{"formula": "AlCNbTi", "sg": "P-3m1, no. 164", "xc": "anisotropic Eliashberg theory in r2SCAN", "r2SCAN superconducting critical temperature from the anisotropic Eliashberg equations with any spin–orbit coupling (SOC) correction applied [K]": 0.0}
{"formula": "NTiZr2", "sg": "Immm, no. 71", "xc": "anisotropic Eliashberg theory in r2SCAN", "r2SCAN superconducting critical temperature from the anisotropic Eliashberg equations with any spin–orbit coupling (SOC) correction applied [K]": 0.3}